Computed values

## Ti2Ta2Ru2Co3Ni3 in R3m, 2 + 2 superlattice
PBEsol results
density of states within about 0.4 eV of the Fermi level: 1.320 states/eV per atom

## Hf₄AgHgN₂ in P-6m2, 1/1 SL
LDA+SOC results
density of states within about 0.4 eV of the Fermi level: 0.470 states/eV per atom